First-principles data

crystal; symmetry; functional; computed band gap [eV]
Ag2Ni4MnFePd2P6O24; C2; r²SCAN+U; 1.43
Mg6LuNaS8; R-3m; HSE06 hybrid DFT; 3.80
WBeN2; P6_3mc; HSE06 hybrid DFT; 1.88
GaInTi4ZrC3; R3m; r2SCAN meta-GGA; 0.00